Calculated properties

TM predicts that ordered Rb0.5K0.5ScS2 (space group P-6m2, no. 187) has a mean electron effective mass of 0.67 m_e.

SOGGA11 predicts that C10H12P2O4 (space group P-1) (at 1 GPa) has a mean electron effective mass of 2.09 m_e.

rVV10 predicts that C10H5ClO3 (space group P-1, no. 2) (remark: doubtful) has a mean electron effective mass of 7.23 m_e.

r²SCAN predicts that La3CuZrS7 (space group P6_3, no. 173) has a mean electron effective mass of 0.76 m_e.

r2SCAN+D3(BJ) predicts that La2CI2 (space group P-3m1, no. 164) has a mean electron effective mass of 0.57 m_e.

LDA gives Al4GaNP4 (space group Imm2, no. 44) (+2% strain along [001], no Poisson relaxation) a mean electron effective mass of 0.18 m_e.

rev-vdW-DF2 predicts that PbCO3 (space group Pmmn, no. 59) has a mean electron effective mass of 1.65 m_e.

r²SCAN gives BaSc2HfO6 (space group P4/mmm) (on the lattice of BaAl2HfO6) a mean electron effective mass of 0.51 m_e.

r²SCAN predicts that Cs2Pb2STe2 (space group C2/m, no. 12) has a mean electron effective mass of 0.64 m_e.

r²SCAN predicts that In2Al5As4P3 (space group R3m, no. 160) (pressurized to 0.5 GPa) has a mean electron effective mass of 0.35 m_e.

GGA-PBEsol gives Mg2GeO4 (space group Cmc21) (on the lattice of Mg2SiO4) a mean electron effective mass of 0.36 m_e.

LDA gives ordered Ga0.125Al0.875P0.25As0.75 (space group Pm, no. 6) (ε_biax = +2% in the (100) plane) a mean electron effective mass of 0.19 m_e.

r²SCAN gives K2NaHfOF5 (space group I4mm) a mean electron effective mass of 0.55 m_e.

HSE gives Ac2O3 (space group P-3m1, no. 164) (ε_biax = -1% in the (0001) plane) a mean electron effective mass of 0.31 m_e.

GGA-PBEsol gives CsNa2TaSe3O (space group Cm, no. 8) (pressurized to 2 GPa) (remark: doubtful) a mean electron effective mass of 1.54 m_e.

r2SCAN+D3(BJ) gives C8H12P4 (space group P-1) (at 3 GPa) (remark: doubtful) a mean electron effective mass of 1.38 m_e.

r²SCAN predicts that ordered In0.5Ga0.25Al0.25Sb (space group Amm2, no. 38) (remark: doubtful: the gap is so narrow that the bands may be inverted) has a mean electron effective mass of 0.02 m_e.

rMS-RPBEl gives RbAgSiCl6 (space group P312, no. 149) a mean electron effective mass of 0.89 m_e.

GGA-PBEsol predicts that HgAl4As4S (space group R3m, no. 160) (keeping the HgGa4As4S lattice) has a mean electron effective mass of 0.12 m_e.

GGA-PBEsol gives hexagonal La2O3 (space group P-3m1, no. 164) ([1-100], [0001] shear strain component = +1.5%) (remark: doubtful) a mean electron effective mass of 1.35 m_e.

r²SCAN gives AgPbSeF (space group P4/nmm) (+2% biaxial strain in the (001) plane) (remark: doubtful: two programs disagree under PBEsol) a mean electron effective mass of 0.80 m_e.

HSE predicts that GaAl5SbAs5 (space group Pmm2, no. 25) ([100], [010] shear strain component = +1.5%) (remark: doubtful) has a mean electron effective mass of 0.29 m_e.

LDA gives CH7P7Se4 (space group Pc, no. 7) (remark: doubtful) a mean electron effective mass of 1.60 m_e.

GGA-PBEsol gives AlB4N5 (space group I-4, no. 82) (under uniaxial strain of +1.5% in the [001] direction) a mean electron effective mass of 0.41 m_e.